Computed values

With PBEsol, we obtain for Mn₂Pt₅Zn [Pbam] a bulk modulus of 224 GPa. With PBEsol, we obtain for ZrTaN₃ [Pnma] a bulk modulus of 278 GPa.